DFT results

[HSE06+D3] ordered In0.5Ga0.5Te (space group I4/mcm): density ρ = 6.61 g/cc, ΔE vs. competing phases = 37 meV/atom
[r²SCAN] Zr3CTe (space group Cmcm): density ρ = 7.28 g/cc, ΔE vs. competing phases = -20 meV/atom, cohesive energy = 6.29 eV atom⁻¹, DOS at the Fermi level = 0.29 per eV per atom
[GGA-PBEsol] CuScSe2 (space group P3m1): density ρ = 5.47 g/cc [lab value: CuScSe2 (trigonal, P-3): density 5.39 g/cm³ (X-ray)]
[r2SCAN+rVV10] CaTlPbBi (space group Pmmm): density ρ = 9.36 g/cc, cohesive energy = 3.00 eV atom⁻¹, DOS at the Fermi level = 0.36 per eV per atom
[r²SCAN] Ag2Hg (space group Immm): density ρ = 12.31 g/cc, ΔE vs. competing phases = 29 meV/atom, cohesive energy = 2.04 eV atom⁻¹, DOS at the Fermi level = 0.29 per eV per atom
[r²SCAN] BaLuTe2 (space group R-3m): density ρ = 6.91 g/cc, cohesive energy = 4.40 eV atom⁻¹, DOS at the Fermi level = 0.442 per eV per atom
[r²SCAN] ReNiRu2 (space group Pmm2): density ρ = 14.10 g/cc, cohesive energy = 6.16 eV atom⁻¹, DOS at the Fermi level = 0.778 per eV per atom
[r2SCAN+rVV10] K5Au2AsO4 (space group P-42m): density ρ = 4.40 g/cc, ΔE vs. competing phases = 106 meV/atom, cohesive energy = 3.50 eV atom⁻¹
[GGA-PBE] LaGa2 (space group P6/mmm): density ρ = 6.38 g/cc, ΔE vs. competing phases = -67 meV/atom, cohesive energy = 3.86 eV atom⁻¹, DOS at the Fermi level = 0.53 per eV per atom
[r2SCAN+rVV10] NaBa2TlPo4 (space group I-42m): density ρ = 7.52 g/cc, ΔE vs. competing phases = 58 meV/atom, cohesive energy = 3.32 eV atom⁻¹
[GGA-PBE] SrPt2Ge2 (space group I4/mmm): density ρ = 10.01 g/cc, ΔE vs. competing phases = 53 meV/atom, cohesive energy = 4.77 eV atom⁻¹, DOS at the Fermi level = 0.53 per eV per atom
[r2SCAN+D4] SbOF (space group P21/c): density ρ = 5.18 g/cc, ΔE vs. competing phases = 44 meV/atom
[r2SCAN+rVV10] Rb4PdBr2 (space group I-42d): density ρ = 3.89 g/cc, ΔE vs. competing phases = 65 meV/atom, cohesive energy = 2.60 eV atom⁻¹
[r²SCAN] caesium hexafluorotantalate (CsTaF6) (space group R-3): density ρ = 4.89 g/cc, ΔE vs. competing phases = -64 meV/atom, cohesive energy = 5.28 eV atom⁻¹
[r2SCAN+rVV10] RbGeTaS5 (space group P-1): density ρ = 4.19 g/cc, ΔE vs. competing phases = -19 meV/atom, cohesive energy = 4.58 eV atom⁻¹ [lab value: RbGeTaS5 (triclinic): density 4.149 g/cm³ (calculated from X-ray cell)]
[r2SCAN+rVV10] CsScI3 (space group P63/mmc): density ρ = 4.66 g/cc, ΔE vs. competing phases = -13 meV/atom
[r2SCAN+rVV10] defect chalcopyrite HgAl2Se4: density ρ = 5.30 g/cc, ΔE vs. competing phases = -33 meV/atom, cohesive energy = 3.53 eV atom⁻¹ [lab value: HgAl2Se4 (spinel, Fd-3m): density 6.06 g/cm³ (metastable high-pressure phase, X-ray density)]
[r²SCAN] Ca2Co3NiB4 (space group C222): density ρ = 4.83 g/cc, ΔE vs. competing phases = 19 meV/atom, cohesive energy = 5.12 eV atom⁻¹, DOS at the Fermi level = 0.33 per eV per atom
[r²SCAN] NaYPd2As2 (space group P6_3/mmc): density ρ = 6.37 g/cc, ΔE vs. competing phases = 59 meV/atom, cohesive energy = 4.07 eV atom⁻¹, DOS at the Fermi level = 0.48 per eV per atom
[r²SCAN] KNaMgTiO4 (space group I-4): density ρ = 2.83 g/cc, cohesive energy = 5.14 eV atom⁻¹
[r2SCAN+rVV10] ZnBeP2Se6 (space group R3): density ρ = 4.64 g/cc, cohesive energy = 3.23 eV atom⁻¹
[GGA-PBE] LiRuAl2 (space group Fm-3m): density ρ = 4.91 g/cc, ΔE vs. competing phases = 36 meV/atom, cohesive energy = 4.29 eV atom⁻¹, DOS at the Fermi level = 0.39 per eV per atom
[r²SCAN] RbTi2F9 (space group C2/c): density ρ = 3.05 g/cc, ΔE vs. competing phases = -17 meV/atom, cohesive energy = 5.13 eV atom⁻¹
[r2SCAN+rVV10] ordered GeSe0.75S0.25 (space group Pm): density ρ = 5.04 g/cc, ΔE vs. competing phases = 31 meV/atom, cohesive energy = 3.65 eV atom⁻¹